Computed values

Zn5OSe4 (#119)
functional: GGA-PBEsol
enthalpy of formation: -0.75 eV/atom

cubic CaSiO3 perovskite (#221)
functional: DFT-LDA
static dielectric constant κ: 20.5
lab value: CaSiO3 (wollastonite, P-1): static permittivity = 6.57 (60 Hz, 250 mesh powder in liquid, powder in dielectric liquid)